First-principles data

Formula, Symmetry, Functional, Bulk modulus K [GPa]
Cu2ZnSiO4, "Pc, No. 7", r2SCAN meta-GGA, 99
Zn4SeS3, R3m, r²SCAN+rVV10, 78
scandium zirconium nitride (Sc2Zr3N4), "C2/m, No. 12", r2SCAN meta-GGA, 194
intermetallic Dy2Fe12Al5, "R3m, No. 160", r2SCAN meta-GGA, 109
cesium zinc oxide (Cs4ZnO3), "P2_1/c, No. 14", r2SCAN meta-GGA, 24
BaSnS2, P21/c, r2SCAN meta-GGA, 30
Ce2Co12Ge7, P-6, r2SCAN meta-GGA, 143
erbium tantalum oxide (ErTa3O9), "P2_1/m, No. 11", r2SCAN meta-GGA, 218
intermetallic SrAg4Ga2, "Cmmm, No. 65", r²SCAN+rVV10, 74
zirconium niobium carbide (Zr7NbC8), "Fm-3m, No. 225", r2SCAN meta-GGA, 241
Mn13Ga4Ge2Sb2O28, "C2/m, No. 12", r²SCAN+U, 137
Magnéli phase V5O9, -, r2SCAN meta-GGA, 213